Within r²SCAN+rVV10, averaged at 300 K, AgReO4 (I41/a) is found to have a mean hole mass of 3.28 mₑ. Within r²SCAN, averaged at 300 K, BPS₄ (I222) is found to have a mean hole mass of 1.61 mₑ. Bi₂GeO₅ (Cmc2₁) was studied in r²SCAN, averaged at 300 K, where its mean hole mass equals 2.04 mₑ. Within r²SCAN+D4, averaged at 300 K, ZrIrBi (F4̄3m) is found to have a mean hole mass of 0.55 mₑ. Within r²SCAN+rVV10, averaged at 300 K, Cd₂AsI (I4̄2d) is found to have a mean hole mass of 0.70 mₑ. W₂MoTe₂Se₄ (Amm2) was studied in r²SCAN+D4, averaged at 300 K, where its mean hole mass equals 0.84 mₑ. rhombohedral LaFeO₃ was studied in r²SCAN+U, averaged at 300 K, where its mean hole mass equals 1.09 mₑ. Within r²SCAN, averaged at 300 K, CsAgPdCl₆ (F4̄3m) is found to have a mean hole mass of 0.587 mₑ.